DFT results

When monoclinic (NO)(CO2)(BF4) (P21/m) is calculated with the Bethe-Salpeter equation for an X-ray absorption spectrum (on r2SCAN's bands), the N K-edge XANES first-peak cross section (BSE) is 17.19 Mb.

We ran DFT (r2SCAN) on GeSi4O2S4 (I-4m2) and found that its ΔEf is -1.09 eV per atom.

When tetragonal Zn2SnS4 (I-4) is calculated with r2SCANh, of the electrons alone, at long wavelengths, the birefringence magnitude is 0.005 and the refraction index is 2.320.

When InSnS2 (P4/mmm) is calculated with r2SCAN+rVV10, the mean interband contribution to Im ε between 800 and 2500 nm is 15.4, the mean absorption cross section per unit volume of a small sphere in water at wavelengths from 700 to 1350 nm is 6.7 μm² per μm³ and the mean absorption cross section per unit volume of a small sphere in water at wavelengths from 400 to 700 nm is 13.2 μm² per μm³.

When orthorhombic Sr2Te5Br2 (Cmcm) is calculated with r2SCAN, from the optical spectrum, the Drude plasma frequency is 6.34 eV.

We ran rev-vdW-DF2 on orthorhombic ordered W0.5Mo0.5Se2 (Pmma) and found that its V/N is 20.6 Å³ per atom.

We ran DFT-PBEsol on tetragonal Ti2Pt2AlSb (I-42d) and found that its ΔEf is -0.88 eV per atom.

We ran Boltzmann equation in PET-MAD, on a structure that the potential relaxed and DFT didn't on rhombohedral GaAlO3 (R-3) (temperature: 300) and found that its isotropic average of the lattice thermal conductivity κl at 300 K from MLP-based BTE calculations is 15.16 W/m-K, its κph at 300 K along the most thermally conductive direction, from the BTE using a machine learning potential (MLP) is 16.75 W/m-K, its phonon thermal conductivity κph in the direction where it is lowest, from the Boltzmann equation with an ML potential at 300 K is 14.37 W/m-K, its ratio of κL along the most conductive direction to that along the least conductive at 300 K (Boltzmann transport, ML interatomic potential) is 1.17, its mean phonon thermal conductivity κph at 300 K for isotopically pure material (Boltzmann transport, machine-learned force field) is 15.28 W/m-K and its average phonon linewidth-to-frequency ratio at 300 K from the Boltzmann transport equation with a machine-learned interatomic potential is 1.34 %.